Simulation summary

Pt3Cu3Ga2 (Pmmm) by r²SCAN -> elastic stiffness constant C44 77.2 GPa, elastic stiffness constant C55 73.9 GPa, elastic stiffness constant C66 104 GPa
AgSb (Cmcm) by r2SCAN+rVV10 -> elastic stiffness constant C44 42.4 GPa, elastic stiffness constant C55 6.9 GPa, elastic stiffness constant C66 16.8 GPa
CsNbO3 (P21/c) by r²SCAN -> elastic stiffness constant C44 18.6 GPa, elastic stiffness constant C55 21.5 GPa, elastic stiffness constant C66 11.3 GPa, elastic stiffness constant C15 4.7 GPa, elastic stiffness constant C25 0.2 GPa, elastic stiffness constant C35 -1.8 GPa
Ag3CaZn (I4mm) by r²SCAN -> elastic stiffness constant C11 65.4 GPa, elastic stiffness constant C12 60.9 GPa, elastic stiffness constant C13 62.3 GPa, elastic stiffness constant C33 100 GPa, elastic stiffness constant C44 22.0 GPa, elastic stiffness constant C66 25.5 GPa
B2O4Zn (C2/c) by r²SCAN -> elastic stiffness constant C46 -47.2 GPa
AuBaLaS2Te (Cmcm) by r2SCAN+rVV10 (remark: elastically unstable) -> elastic stiffness constant C11 107 GPa, elastic stiffness constant C12 33.2 GPa, elastic stiffness constant C13 13.0 GPa, elastic stiffness constant C22 53.8 GPa, elastic stiffness constant C23 20.4 GPa, elastic stiffness constant C33 70.5 GPa
Y3Bi2Se (P-3m1) by r2SCAN+rVV10 -> elastic stiffness constant C11 117 GPa, elastic stiffness constant C12 33.3 GPa, elastic stiffness constant C13 49.6 GPa, elastic stiffness constant C33 105 GPa, elastic stiffness constant C44 58.1 GPa, elastic stiffness constant C14 19.9 GPa
C12H12N6O4 (P-1) by r2SCAN+rVV10 -> elastic stiffness constant C44 7.3 GPa, elastic stiffness constant C55 11.4 GPa, elastic stiffness constant C66 7.9 GPa, elastic stiffness constant C14 -0.6 GPa, elastic stiffness constant C15 4.8 GPa, elastic stiffness constant C16 -1.2 GPa
CSi2W2Y2 (C2/m) by r²SCAN -> elastic stiffness constant C11 299 GPa, elastic stiffness constant C12 140 GPa, elastic stiffness constant C13 81.1 GPa, elastic stiffness constant C22 209 GPa, elastic stiffness constant C23 101 GPa, elastic stiffness constant C33 258 GPa
AgF8Sr2Zn (P-1) by r²SCAN -> elastic stiffness constant C24 -13.0 GPa, elastic stiffness constant C25 4.0 GPa, elastic stiffness constant C26 -8.8 GPa, elastic stiffness constant C34 -10.3 GPa, elastic stiffness constant C35 1.5 GPa, elastic stiffness constant C36 -5.1 GPa
MgAg5Al2 (I4/mmm) by r²SCAN -> elastic stiffness constant C11 111 GPa, elastic stiffness constant C12 100 GPa, elastic stiffness constant C13 92.6 GPa, elastic stiffness constant C33 119 GPa, elastic stiffness constant C44 66.2 GPa, elastic stiffness constant C66 74.3 GPa
CsUO2(SeO3)Cl (P21/c) by r²SCAN -> elastic stiffness constant C46 0.7 GPa
CuS4ScSn (Imma) by r²SCAN -> elastic stiffness constant C44 48.1 GPa, elastic stiffness constant C55 40.8 GPa, elastic stiffness constant C66 26.1 GPa
Y2W3Si4 (P21/c) by r²SCAN -> elastic stiffness constant C11 317 GPa, elastic stiffness constant C12 124 GPa, elastic stiffness constant C13 104 GPa, elastic stiffness constant C22 306 GPa, elastic stiffness constant C23 91.3 GPa, elastic stiffness constant C33 326 GPa
CaO9Ru2Sr3 (P21/c) by r²SCAN -> elastic stiffness constant C46 -6.2 GPa
Ge2IrLa2 (C2/m) by r²SCAN -> elastic stiffness constant C11 111 GPa, elastic stiffness constant C12 57.3 GPa, elastic stiffness constant C13 47.3 GPa, elastic stiffness constant C22 146 GPa, elastic stiffness constant C23 67.7 GPa, elastic stiffness constant C33 141 GPa
FeSc2VO6 (P1) by r2SCAN+U -> elastic stiffness constant C44 62.7 GPa, elastic stiffness constant C55 75.9 GPa, elastic stiffness constant C66 75.9 GPa, elastic stiffness constant C14 3.7 GPa, elastic stiffness constant C15 13.0 GPa, elastic stiffness constant C16 -2.7 GPa
InSb3Se6 (P21/m) by r2SCAN+rVV10 -> elastic stiffness constant C46 2.4 GPa
C17H14CoN2O4 (P-1) by r2SCAN+rVV10 -> elastic stiffness constant C24 -2.3 GPa, elastic stiffness constant C25 0.2 GPa, elastic stiffness constant C26 -0.5 GPa, elastic stiffness constant C34 -3.7 GPa, elastic stiffness constant C35 0.3 GPa, elastic stiffness constant C36 -1.5 GPa
As4Ca3Pd2Rh2 (P-3m1) by r²SCAN -> elastic stiffness constant C11 158 GPa, elastic stiffness constant C12 101 GPa, elastic stiffness constant C13 45.7 GPa, elastic stiffness constant C33 98.1 GPa, elastic stiffness constant C44 33.5 GPa, elastic stiffness constant C14 4.5 GPa
Ni6Pt2V (C2/m) by r²SCAN -> elastic stiffness constant C46 -2.8 GPa
O4PV (Pnma) by r2SCAN+U -> elastic stiffness constant C11 270 GPa, elastic stiffness constant C12 85.2 GPa, elastic stiffness constant C13 99.6 GPa, elastic stiffness constant C22 172 GPa, elastic stiffness constant C23 60.1 GPa, elastic stiffness constant C33 183 GPa
Hf2Te (C2/m) by r²SCAN -> elastic stiffness constant C11 159 GPa, elastic stiffness constant C12 67.1 GPa, elastic stiffness constant C13 34.1 GPa, elastic stiffness constant C22 116 GPa, elastic stiffness constant C23 73.3 GPa, elastic stiffness constant C33 142 GPa
Ca2CoO6Sb (P21/m) by r2SCAN+U -> elastic stiffness constant C11 252 GPa, elastic stiffness constant C12 105 GPa, elastic stiffness constant C13 111 GPa, elastic stiffness constant C22 310 GPa, elastic stiffness constant C23 108 GPa, elastic stiffness constant C33 265 GPa